Computed values

formula & symmetry & theory & remark & result \\
\hline
trigonal ordered HfSe$_{1.75}$Te$_{0.25}$ & P3m1, #156 & r2SCAN+D3(BJ) & - & density of states within about 0.4 eV of the Fermi level 0.152 states/eV per atom \\
MnRu3Al2 & P4/mmm & N12 & not the ground state; doubtful & magnetocrystalline anisotropy (positive for an easy axis) -0.001 meV/atom; magnetocrystalline anisotropy per volume (positive for an easy axis) -0.013 MJ/m³ \\